With PBEsol on HSE06 geometries, we obtain for F on O's site next to La on Hf's site in monoclinic HfO2 [P21/c] (charge +1, spin 1/2, on the O site with 3 Hf at a mean 2.08 Å, about C1 symmetry, nucleus: Hf with 7 O at 2.02 to 2.28 Å, 3.92 Å from the atom with the most spin) an integrated spin magnetization in the atom's Voronoi volume of 0.006 electrons.
Calculations on a defect pair of a vanadium substitutional on silicon and a magnesium substitutional on silicon in 4H-SiC (4H polytype, charge -2, spin 1/2, on the quasi-cubic site of Si and the quasi-cubic site of Si, about C1 symmetry, nucleus: Si with 4 C at 1.85 to 1.89 Å, 3.1 Å from the atom with the most spin) with r2SCAN on HSE06 geometries yield an integrated spin magnetization in the atom's Voronoi volume of 0.009 electrons.
With r2SCAN on HSE06 geometries, we obtain for the (Y_Hf–La_Hf) defect complex in HfZrO4 [Pc, #7] (polar orthorhombic phase, Hf and Zr in alternate (001) planes, charge -1, spin 1/2, about C1 symmetry, nucleus: La with 8 O at 2.29 to 2.98 Å, part of the defect, 2.29 Å from the atom with the most spin) (remark: this charge is never the stable one) an integrated spin magnetization in the atom's Voronoi volume of 0.035 electrons.